formula & space group & system & functional & ω at 50% κ_ph accumulation (100 nm grains) [cm-1] & ω at 90% κ_ph accumulation (100 nm grains) [cm-1] \\
\hline
orthorhombic Ti2CaO5 & #55 & for T = 600 K & r2SCAN & 90 & 404 \\
orthorhombic InMgSb & #62 & for T = 300 K & r²SCAN+rVV10 & 33 & 113 \\
HfZrTiPd4As4 & Pm & at 600 K & r2SCAN & 45 & 84 \\
Cu2SiSeS2 & Imm2 & at 300 K & r2SCAN & 53 & 296 \\
monoclinic MnPSe4 & #12 & for T = 300 K & r²SCAN+rVV10 & 69 & 146 \\
perovskite-type CdGeO3 & - & for T = 300 K & r2SCAN & 85 & 304 \\
rhombohedral ScGaB2O6 & #148 & for T = 300 K & r2SCAN & 136 & 300 \\
triclinic V2ZnTe2O10 & #2 & for T = 300 K & r2SCAN & 72 & 393 \\
MgTiIr2 & Fm-3m & at 600 K & r2SCAN & 88 & 143 \\
tetragonal Sr5TeSe4 & #87 & for T = 600 K & r²SCAN+rVV10 & 66 & 107 \\
tetragonal CrCoSbO6 & #102 & for T = 300 K & r²SCAN+U & 130 & 297 \\
hexagonal MoWTe2Se2 & #187 & for T = 300 K & r²SCAN+rVV10 & 74 & 114 \\
monoclinic AuNa5O4 & #12 & for T = 600 K & r2SCAN & 67 & 220 \\
monoclinic Al2Ga2GeO8 & #12 & for T = 600 K & r2SCAN & 129 & 314 \\
rhombohedral NbSr3NaO6 & #167 & for T = 600 K & r2SCAN & 65 & 224 \\
tetragonal ScInAs2O8 & #119 & for T = 600 K & r2SCAN & 88 & 266 \\